Computed values

Cd3Zn2STe4 (space group R3m) by PET-OMAD-S (machine-learned potential) → Hill shear modulus 15.45 GPa, isotropic Young's modulus in the Voigt–Reuss–Hill (VRH) scheme 41.60 GPa, second-order elastic constant C11 63.99 GPa, second-order elastic constant C12 34.03 GPa, second-order elastic constant C13 32.04 GPa, second-order elastic constant C33 85.29 GPa
BaSr3O3 (space group #44), ε_biax = +1% in the (001) plane, all other strains zero by DFT (PBEsol) → energy difference ΔE with respect to the unstrained lattice 1.182 meV/atom, mean in-plane stress σ_∥ (positive = tensile) 0.836 GPa
AgCd2AlSe4 (space group #1), ordered P1 structure with 58% unlike-atom pairs by HSEsol (remark: doubtful: it includes the strain energy of another functional's geometry) → total energy with respect to the Cm-ordered phase -10.50 meV/atom
Cs2Sr2STe2 (space group #12) by DFT (r2SCAN) → volume per atom 47.0 Å^3/atom
MgMnCoPt (space group #216), keeping the MgMnRhPt lattice by DFT (PBEsol) → bulk elastic modulus 103 GPa
Na2CeN2 (space group #164) by DFT (PBEsol) → ΔH_f -0.66 eV/atom
Nb7Co6 mu phase, +1% uniaxial deformation along [11-20] by PET-OMat-S (machine-learned potential) → energy difference ΔE with respect to the unstrained lattice 0.989 meV/atom, longitudinal stress in uniaxial tension (+) or compression (−) 2.198 GPa
MgLa2Cu3Al4 (space group P-4m2), -3.6% biaxial strain in the (100) plane by hybrid DFT (HSE06) → volume per atom 19.3 Å^3/atom
HfZr3Co4Ni4In4 (space group #215) by DFT (r2SCAN) → net spin moment 0.49 Bohr magnetons per atom
Ti3TaC3 (space group #63) by SOGGA → ΔH_f -0.80 eV/atom
Sc4AuAg2In (space group #166) by PET-OMAD-S (machine-learned potential) → ΔH_f -0.51 eV/atom
HfFeZn4 (space group #216) by DFT (r2SCAN) → volume per atom 13.9 Å^3/atom
CdHgSSe (space group #25) by SevenNet-l3i5 (machine-learned potential) → ΔH_f -0.39 eV/atom
BaMnNiAs2 (space group I-4m2), spins parallel by DFT (LDA) → D(E) averaged from about 0.4 eV below to about 0.4 eV above E_F 0.710 states/eV per atom, largest local magnetic moment (spin contribution) 0.000 Bohr magnetons
cesium hexafluoroscandate (space group #225), keeping the Cs3TbF6 lattice by HSE06+SOC → theoretical E_g 7.95 eV
Ni2Se3 (space group Cmcm) by rev-vdW-DF2 → strong-absorption onset (α = 10 μm⁻¹) 0.630 eV, reflectivity at 589 nm 48.57 %, refractive index n (λ = 589 nm) 3.298, extinction coefficient at 589 nm 2.679, refractive index n (λ = 193 nm) 1.642, extinction coefficient at 193 nm 1.411